Calculated properties

compound	symmetry	method	heat of formation [eV atom⁻¹]
Bi5Ga2O12	No. 12	DFT-r2SCAN	-1.36